Simulation summary

At the DFT-LDA level, moissanite-6H (carborundum) (starting from P63mc structure 1) (remark: doubtful: it includes the strain energy of another functional's geometry) shows a total energy with respect to the P3m1 structure of -0.19 meV atom⁻¹. At the r2SCAN meta-GGA level, zinc blende Si$_{0.5}$Ge$_{0.5}$ (remark: doubtful: it includes the strain energy of another functional's geometry) shows a total energy with respect to the P3m1 structure of 3.84 meV atom⁻¹. According to PET-OMAD-S (machine-learned potential), Zn2SSe (P-4m2) has a total energy with respect to the P3m1 structure of -5.40 meV atom⁻¹.